Computed values

C12H12AgCuN3O7 [P-1] / r2SCAN+rVV10 / volume: 10 Å³ per atom
Sr2Pd2Ga [Immm] / r²SCAN / volume: 24 Å³ per atom
Hf-Mo-Ag compound Hf3Mo2Ag [P4/mmm] / r²SCAN / volume: 19 Å³ per atom
C11H14N2O4 [P-1] / r2SCAN+rVV10 / volume: 9 Å³ per atom
silver cobalt scandium chloride (AgCoScCl6) [P-31c] / r2SCAN+U / volume: 23 Å³ per atom
NiPd2Sb4 [C2/m] / r²SCAN / volume: 21 Å³ per atom
rubidium potassium copper antimonide (Rb4KCuSb2) [R-3m] / r2SCAN+rVV10 / volume: 38 Å³ per atom
Mg-In-Ga compound MgIn2Ga6 [P6/mmm] / r²SCAN / volume: 21 Å³ per atom
Nb-Sn-Bi compound Nb6SnBi [Pm-3] / r²SCAN / volume: 19 Å³ per atom
Fe2Ni3 [C2/m] / r²SCAN / volume: 11 Å³ per atom
potassium bromide (KBr4) [P-1] / r2SCAN+rVV10 / volume: 33 Å³ per atom
Y-Pd-Al compound Y4Pd3Al [Pmm2] / r²SCAN / volume: 23 Å³ per atom
Ca-Pd-Zn compound Ca2Pd5Zn5 [Pmmm] / r²SCAN / volume: 17 Å³ per atom
La-Co-Ru-Au compound La6CoRu2Au [R3] / r²SCAN / volume: 29 Å³ per atom
Fe-Co-Al compound Fe4CoAl5 [P4/mmm] / r²SCAN / volume: 12 Å³ per atom
HgAlTeI [P3m1] / r2SCAN+rVV10 / volume: 35 Å³ per atom
Ru-Al compound RuAl3 [Cmcm] / r²SCAN / volume: 15 Å³ per atom
Ba-Ni-Pt-Sn compound Ba2NiPt3Sn4 [P-4m2] / r²SCAN / volume: 24 Å³ per atom
C12H10N6 [P-1] / r2SCAN+rVV10 / volume: 9 Å³ per atom
RbK2Rh3F12 [R-3m] / r²SCAN / volume: 16 Å³ per atom
V-Co-Pt compound V2CoPt9 [P4/mmm] / r²SCAN / volume: 15 Å³ per atom
Na2BaWF8 [P-1] / r2SCAN+U / volume: 16 Å³ per atom
LaNi4Ga8 [I4/mmm] / r²SCAN / volume: 15 Å³ per atom
C17H15N3 [P-1] / r2SCAN+rVV10 / volume: 9 Å³ per atom